- ZrAgGa₂ (P4/mmm, tetragonal): r2SCAN meta-GGA density of states within about 0.2 eV of the Fermi level 0.327 states/eV per atom, mean Fermi velocity 6.777 10⁵ m/s, Drude plasma energy (mean over directions) 5.131 eV, Drude plasma energy (in the basal plane) 4.688 eV, Drude plasma energy (along c) 5.919 eV, resistivity times mean free path, ρλ (mean over directions) 14.70 10⁻¹⁶ Ω m²
- Hf2Al (P63/mmc): HSE06 hybrid DFT volume 19.9 Å³ per atom
- CsKLuInCl₆ (R3, rhombohedral): PET-MAD-S 1.6 (machine-learned potential) bulk modulus 16 GPa
- kesterite-type Li₂CuPS₄: DFT (PBEsol) hole mass (harmonic mean over directions) 1.155 m_e, shear modulus (Hill average) 19.16 GPa, Young's modulus (Hill average) 50.79 GPa, elastic constant C11 68.80 GPa, elastic constant C12 33.43 GPa, elastic constant C13 42.42 GPa
- Cu₂HgGeS₂Te₂ (Fmm2, orthorhombic): LAK (remark: doubtful: the gap is so narrow that the bands may be crossed or inverted) theoretical smallest direct gap 0.131 eV
- CsRbHfCl₂I₄ (Cm, monoclinic): HSE06 hybrid DFT (remark: doubtful) mean electron mass 1.48 electron masses
- ZrRhPdAl (I-4m2, tetragonal): MS1 density of states within about 0.2 eV of the Fermi level 0.302 states/eV per atom, mean Fermi velocity 3.152 10⁵ m/s
- NbMo₂CrO₆ (R3, rhombohedral): r²SCAN+rVV10 (remark: doubtful) volume 10.7 Å³ per atom